Calculated properties

Calculations on a random alloy of Ni0.25Fe0.75MoO4 [P2/c] with r2SCAN+U yield a mixing enthalpy of 0.1 meV/atom, an Ω (regular solution model) of 0.003 eV per shared site, a total spin moment per atom of 0.00 μ_B/atom, a ρ_calc of 5.45 g cm⁻³ and an excess volume relative to Vegard's law of -0.3 %.

Calculations on a random mixed crystal of Ca4Bi0.467Sb1.533O [I4/mmm, No. 139] with r2SCAN+rVV10 yield a mixing enthalpy of 0.4 meV/atom, an Ω (regular solution model) of 0.008 eV per shared site, a ρ_calc of 4.30 g cm⁻³ and an excess volume relative to Vegard's law of 0.0 %.

Calculations on a random alloy of Ca1.5Sr0.5N [R-3m] with r2SCAN+rVV10 yield a mixing enthalpy of 8.0 meV/atom, an Ω (regular solution model) of 0.064 eV per shared site, a ρ_calc of 2.60 g cm⁻³ and an excess volume relative to Vegard's law of 0.3 %.

Calculations on a random mixed crystal of NixMg1−xTiO3 (x = 0.5) [R-3, No. 148] with r2SCAN+U yield a mixing enthalpy of -1.1 meV/atom, an Ω (regular solution model) of -0.022 eV per shared site, a total spin moment per atom of 0.00 μ_B/atom, a ρ_calc of 4.48 g cm⁻³ and an excess volume relative to Vegard's law of 0.0 %.

With DFT (r2SCAN), we obtain for a random alloy of Mg0.875V0.125S [Fm-3m] a mixing enthalpy of 3.6 meV/atom, an Ω (regular solution model) of 0.065 eV per shared site, a ρ_calc of 2.84 g cm⁻³ and an excess volume relative to Vegard's law of 0.2 %.

Calculations on a random mixed crystal of Cu2Hg0.25Co0.75SnS4 [I-42m, No. 121] with DFT (r2SCAN) yield a mixing enthalpy of 4.2 meV/atom, an Ω (regular solution model) of 0.181 eV per shared site, a total spin moment per atom of 0.00 μ_B/atom, a ρ_calc of 4.90 g cm⁻³ and an excess volume relative to Vegard's law of -0.1 %.

Calculations on a random mixed crystal of (GdxLa1−x)2CuO4 (x = 0.125) [I4/mmm, No. 139] with DFT (r2SCAN) yield a mixing enthalpy of 3.3 meV/atom, an Ω (regular solution model) of 0.104 eV per shared site, a total spin moment per atom of 0.00 μ_B/atom, a ρ_calc of 6.87 g cm⁻³ and an excess volume relative to Vegard's law of 0.0 %.

Calculations on a random mixed crystal of GexFe1−xSe2 (x = 0.625) [I-42d, No. 122] with r2SCAN+rVV10 yield a mixing enthalpy of 42.5 meV/atom, an Ω (regular solution model) of 0.543 eV per shared site, a ρ_calc of 4.93 g cm⁻³ and an excess volume relative to Vegard's law of 0.2 %.

With DFT (r2SCAN), we obtain for a random mixed crystal of Gd2Sn1.5Ru0.5O7 [Fd-3m, No. 227] a mixing enthalpy of 7.9 meV/atom, an Ω (regular solution model) of 0.231 eV per shared site, a ρ_calc of 7.69 g cm⁻³ and an excess volume relative to Vegard's law of 0.1 %.

Calculations on a random mixed crystal of NbxSc1−xB2 (x = 0.5) [P6/mmm, No. 191] with DFT (r2SCAN) yield a mixing enthalpy of -120.2 meV/atom, an Ω (regular solution model) of -1.442 eV per shared site, a ρ_calc of 5.29 g cm⁻³ and an excess volume relative to Vegard's law of -1.7 %.

With DFT (r2SCAN), we obtain for a random alloy of CuIn0.5Sc0.5O2 [R-3m] a mixing enthalpy of 15.4 meV/atom, an Ω (regular solution model) of 0.246 eV per shared site, a ρ_calc of 5.51 g cm⁻³ and an excess volume relative to Vegard's law of 0.3 %.

Calculations on a random mixed crystal of PbxCd1−xS (x = 0.756) [Fm-3m, No. 225] with r2SCAN+rVV10 yield a mixing enthalpy of 19.5 meV/atom, an Ω (regular solution model) of 0.212 eV per shared site, a ρ_calc of 7.26 g cm⁻³ and an excess volume relative to Vegard's law of 0.5 %.